Simulation summary

| Formula | Symmetry | System | Functional | Remark | Result |
|---|---|---|---|---|---|
| Al | Fm-3m | point defect Pd(Al) | RPBE + defect scattering theory | - | Δρ0/c in the dilute limit 2.15 μΩ cm per at.% |
| Al3Ta | I4/mmm | point defect V(Ta), D022 structure | r²SCAN + defect scattering theory | not checked against measurements; only the initial slope, as a whole at.% may add far less; spin-orbit coupling would change it | direction-averaged residual resistivity per atomic percent in the dilute limit 82.9 μΩ cm per at.%; a-axis residual resistivity per atomic percent in the dilute limit 91.0 μΩ cm per at.%; c-axis residual resistivity per atomic percent in the dilute limit 66.7 μΩ cm per at.% |